DFT results

Compound, Symmetry, Method, Average distance d_avg from Ir to the 6 nearest atoms [Å]
monoclinic SnIr₂O₆, C2/m, r²SCAN+D3(BJ), 2.020
Sr4IrRuO8, Cmmm, r²SCAN, 2.005
orthorhombic ordered Hf₀.₅Zr₀.₅IrW, Imm2, r²SCAN, 2.674